compound & symmetry & case & method & result \\
\hline
calcium titanium oxide & No. 221 & in the unit cell of PbTiO$_{3}$ & PBE & ⟨d$_{NN}$⟩ 2.149 angstrom; mean Ca-site bond distance (CN = 12) 2.806 angstrom \\
Mg$_{2}$CdZnO$_{4}$ & No. 6 & +2.25% shear deformation between [001] and [010] & r²SCAN & ⟨d$_{NN}$⟩ 1.993 angstrom; shortest Zn–neighbor distance in the first coordination shell 1.941 angstrom; first-shell Zn bond distance (max.) 1.992 angstrom \\
ZrSSe & No. 156 & in the unit cell of MoSSe & PBE+D3(BJ) & ⟨d$_{NN}$⟩ 2.549 angstrom; mean Zr-site bond distance (CN = 6) 2.566 angstrom \\
PbFCl-type BaFBr & - & uniaxial ε_[110] = +2.4%, ε$_{⊥}$ = 0 & PBEsol & ⟨d$_{NN}$⟩ 2.892 angstrom; shortest F–neighbor distance in the first coordination shell 2.656 angstrom; first-shell F bond distance (max.) 2.656 angstrom \\
cesium chloride & No. 221 & in the unit cell of CsBr & r²SCAN & ⟨d$_{NN}$⟩ 3.746 angstrom; mean Cl-site bond distance (CN = 8) 3.746 angstrom \\
IrCo$_{2}$Pt & No. 12 & +2% biaxial strain in (001), no Poisson relaxation & PBEsol & ⟨d$_{NN}$⟩ 2.594 angstrom; shortest Pt–neighbor distance in the first coordination shell 2.669 angstrom; first-shell Pt bond distance (max.) 2.699 angstrom \\
Ti$_{2}$PtNiSi$_{2}$ & No. 31 & +1.5% biaxial strain in (010), no Poisson relaxation & PBEsol & ⟨d$_{NN}$⟩ 2.452 angstrom; shortest Ni–neighbor distance in the first coordination shell 2.372 angstrom; first-shell Ni bond distance (max.) 2.909 angstrom \\
stannite silver zinc tin sulfide & - & +3.6% shear deformation between [110] and [001] & PBE & ⟨d$_{NN}$⟩ 2.434 angstrom; shortest Sn–neighbor distance in the first coordination shell 2.451 angstrom; first-shell Sn bond distance (max.) 2.464 angstrom \\
LiMg2 & P-3m1 & +2.25% uniaxial strain along [11-20], other dimensions held & PBEsol & ⟨d$_{NN}$⟩ 3.092 angstrom; shortest Li–neighbor distance in the first coordination shell 3.050 angstrom; first-shell Li bond distance (max.) 3.219 angstrom \\
alpha-CsSnI3 & Pm-3m & +2% uniaxial strain along [001], other dimensions held & r²SCAN & ⟨d$_{NN}$⟩ 3.393 angstrom; shortest Sn–neighbor distance in the first coordination shell 3.122 angstrom; first-shell Sn bond distance (max.) 3.184 angstrom \\
Cs2KInI6 & Fm-3m & +2.4% biaxial strain in the (001) plane, other dimensions held & r²SCAN & ⟨d$_{NN}$⟩ 3.283 angstrom; shortest K–neighbor distance in the first coordination shell 3.344 angstrom; first-shell K bond distance (max.) 3.445 angstrom \\
MgZnO2 & P-3m1 & +2.4% uniaxial strain along [11-20], other dimensions held & r²SCAN & ⟨d$_{NN}$⟩ 2.115 angstrom; shortest Mg–neighbor distance in the first coordination shell 2.102 angstrom; first-shell Mg bond distance (max.) 2.140 angstrom \\